compound, symmetry, system, functional, remark, isotropic ¹⁷⁷Hf hyperfine coupling a [MHz], axial ¹⁷⁷Hf hyperfine coupling b (A∥ = a + 2b) [MHz]
monoclinic HfO₂, P2₁/c, "Ti replacing Hf, charge +1, spin 1/2, about C1 symmetry, nucleus: Hf with 7 O at 2.03 to 2.23 Å, 2.23 Å from the atom with the most spin", PBEsol on HSE06 geometries, hardly checked against measurements for such a metal; the isotropic part lacks core polarization, -10.2, -0.28